LAK on r2SCAN geometries gives a Zn atom (bonded to 4 O; 3.45 Å from the defect) at interstitial H (charge -1; as H on metal; nearest metals In at 1.8 Å, In at 2.0 Å, In at 3.3 Å, Zn at 3.4 Å and Ga at 3.4 Å) in low-density non-crystalline InGaZnO$_4$ (mass density 5.53 g/cm³) (remark: such values missed their lab check; a learned potential made the glass; usually not the lowest form at this charge; the sign means little, as η is near 1) a nuclear quadrupole coupling constant C_Q of ⁶⁷Zn of 10.4 MHz.